First-principles data

monoclinic Co1 Na1 Ni2 O6 (space group C2/m) was studied in DFT (r2SCAN), where its calculated maximum gap around the Fermi energy equals 1.164 eV and its calculated E_LUMO − E_HOMO equals 1.164 eV. Within DFT (r2SCAN), Nb2Rh9Zn (space group P4/mmm) is found to have an enthalpy of formation of -0.44 eV per atom. Within HSE12s+SOC, orthorhombic Nb1 Rh1 (space group Pmma) is found to have a density of electronic states g(E) within roughly 0.4 eV on either side of the Fermi level of 0.759 states/eV per atom. Experimentally, GaAs (F-43m) has an electron affinity of 4 eV (single crystal, (100) face, photoemission yield spectroscopy). Within SCAN+rVV10, the (100) surface plane of tetragonal gallium monoarsenide (space group P42/mnm) (13.8 Å film) is found to have a conduction band minimum below the vacuum level of 4.14 eV. The (100) surface plane of tetragonal Ag1 Cu1 In2 Se4 (space group I-42m) (14.8 Å film) was studied in DFT (PBEsol), where its valence band maximum below the vacuum level equals 5.53 eV. A Cl-on-I substitution (site 2 of 2) in a sheet of Bi2 I2 S1 Se1 (1 in 12) was studied in BLYP (remark: doubtful: it includes the strain energy of another functional's geometry), where its energy of substitution equals -0.61 eV. Within DFT (r2SCAN), a neutral Hf-on-Zr antisite in Hf2ZrS4Te2 (space group P3m1) (36-atom cell) is found to have a density of electronic states g(E) within roughly 0.4 eV on either side of the Fermi level of 0.202 states/eV per atom. Within DFT (PBEsol), a N-on-O substitution in tetragonal Cs2 F4 O2 Os1 (space group I4/mmm) (1 in 8) is found to have an energy of substitution of 3.74 eV. The (101) surface plane of tetragonal Pt5 W1 Zn4 (space group P4/mmm) (5.5 Å film) was studied in HSE03, where its density of electronic states g(E) within roughly 0.2 eV on either side of the Fermi level equals 0.352 states/eV per atom. Within SevenNet-0+D3(BJ) (machine-learned potential), tetragonal Ba1 Mg1 O6 Zr2 (space group I-42m) (remark: doubtful: the cell and its end members may not have kept one structure) is found to have an alloy formation enthalpy from the I4/mcm parent compounds BaZrO3 and MgZrO3 of -33.33 meV per atom. Within HSEsol, the (11-20) surface plane of rhombohedral Al3 Cu3 Ni1 (space group R3m) (6.7 Å film) is found to have a WF of 4.51 eV. When undoped SbSI (phase not stated) is measured, the optical gap is 1.79 eV (indirect forbidden gap, powdered single crystals, Kubelka-Munk fit, diffuse reflectance). Within DD-r2SCANH, a neutral Sb-on-I antisite in SbSI (space group C2/m) (36-atom cell) is found to have a calculated maximum gap around the Fermi energy of 1.510 eV and a calculated E_LUMO − E_HOMO of 1.510 eV. A Fe-on-Mn substitution in tetragonal Al2 Mn1 Ti1 (space group P4/mmm) (1 in 8) was studied in DFT (PBEsol), where its energy of substitution equals -0.06 eV. Within DFT (PBEsol), the (110) surface of MgGa5 (space group C2/m) (14.7 Å film) is found to have a density of electronic states g(E) within roughly 0.2 eV on either side of the Fermi level of 0.379 states/eV per atom. Within DFT (r2SCAN), a neutral N antisite on the C site in rhombohedral C3 N1 Y8 (space group R-3m) (24-atom cell, from the pure elements) is found to have a formation enthalpy of -2.34 eV. A neutral H interstitial in hexagonal Al1 Cu3 (space group P63/mmc) (24-atom cell, Al-rich) was studied in TPSS (remark: doubtful: it includes the strain energy of another functional's geometry), where its formation enthalpy equals 0.64 eV. A Sc-on-Ta substitution in orthorhombic Ni5 Ta1 (space group Cmmm) (1 in 6) was studied in DFT (r2SCAN), where its density of electronic states g(E) within roughly 0.4 eV on either side of the Fermi level equals 0.939 states/eV per atom. Within PET-MAD-S 1.6 (machine-learned potential), the (100) surface plane of orthorhombic Mo3 Nb2 Ti1 (space group Cmm2) (9.5 Å film) is found to have a specific surface energy of 2.83 J m⁻². A S-on-Se substitution (site 3 of 7) in triclinic Mo3 Se7 Te1 Ti1 (space group P1) (1 in 14) was studied in vdW-DF-cx, where its density of electronic states g(E) within roughly 0.4 eV on either side of the Fermi level equals 0.382 states/eV per atom. Within hybrid DFT (HSE06), the (001) surface of CoGe (space group Pnma) (6.0 Å film) is found to have a WF of 4.63 eV. Within hybrid DFT (HSE06), an atomically thin sheet of monoclinic F6 Fe1 Y1 (space group C2/m) (2 layers) is found to have a conduction band minimum below the vacuum level of 5.51 eV. Within PET-OMat-S (machine-learned potential), orthorhombic ordered Fe3Al0.5Ga0.5 (space group Amm2) is found to have an alloy formation enthalpy from the P63/mmc parent compounds Fe3Ga and Fe3Al of 2.502 meV per atom. Within DFT (r2SCAN), Sb substituting for W in WCrO4 (space group Cmmm) (1 in 4) (remark: not the ground state) is found to have a unit cell dimension a of 6.428 angstrom, a length of lattice vector b of 6.644 angstrom, a cell parameter along the c axis of 2.982 angstrom, an average distance from the dopant site to its 6 nearest neighbors of 1.995 angstrom and a relative change in mean atomic volume of 1.033 %. Within hybrid DFT (HSE06), the (0001) surface plane of trigonal Ag7 Pd2 (space group P-31m) (6.9 Å film) is found to have a calculated electronic band gap of 0.00 eV.